When CsAuS3 (P21/m, #11) is calculated with r²SCAN+rVV10, the bulk modulus is 17 GPa. When Cs5K4As3 (P-3m1, #164) is calculated with r²SCAN+rVV10, the bulk modulus is 17 GPa. When Lu2Ni8Be9 (R-3m, #166) is calculated with DFT (r2SCAN), the bulk modulus is 150 GPa. We ran r²SCAN+rVV10 on aluminum arsenite (AlAsO3) (P21/c, #14) and found that its bulk modulus is 28 GPa. We ran DFT (r2SCAN) on YB8 (R-3m, #166) and found that its bulk modulus is 215 GPa. When chalcopyrite lithium gallium telluride is calculated with r²SCAN+rVV10, the bulk modulus is 31 GPa. We ran DFT (r2SCAN) on TiFeSi (P-62m, #189) and found that its bulk modulus is 159 GPa. When CuGaGeS4 (I-4, #82) is calculated with DFT (r2SCAN), the bulk modulus is 51 GPa. When MgNi2Ga (Fm-3m, #225) is calculated with DFT (PBE), the bulk modulus is 123 GPa. We ran DFT (r2SCAN) on Th2Cu2ZnGe (Pmn21) and found that its bulk modulus is 100 GPa. When CeCdF6 (P21/m, #11) is calculated with DFT (r2SCAN), the bulk modulus is 69 GPa. When Ni3PaS4 (Pm-3n, #223) is calculated with DFT (r2SCAN), the bulk modulus is 131 GPa. We ran DFT (r2SCAN) on CaRh3Si2 (Imma, #74) (spin polarization neglected) and found that its bulk modulus is 166 GPa. We ran r²SCAN+rVV10 on Cs2Cu2TiSe4 (P42/mcm) and found that its bulk modulus is 35 GPa. When Ca3PtSi5 (P-62m, #189) is calculated with DFT (r2SCAN), the bulk modulus is 79 GPa. When WNiSi (P-62m) is calculated with DFT (r2SCAN), the bulk modulus is 264 GPa.